DFT results

compound & system & functional & remark & initial-state O 1s core-level shift (CLS) from the mean O binding energy in the defect-free film [eV] & ΔE_B(O 1s, initial state) with respect to the same site in the defect-free cell [eV] \\
\hline
a-InGaZnO4 (low density, 5.53 g/cc) & O atom (bonded to 1 Ga and 2 Zn; 2.75 Å from the defect) at an O vacancy holding one H (charge +1; as H on metal; the missing O was bonded to 2 In and 1 Zn; nearest metals In at 1.9 Å, In at 2.0 Å, In at 3.2 Å, Zn at 3.4 Å and In at 3.4 Å) & r²SCAN & not checked against measurements; a learned potential made the glass; includes a lasting rearrangement of the glass; without the cell's charged background, about 0.2 eV higher per unit of positive charge; with the core hole its sign may differ & -0.15 & -0.20 \\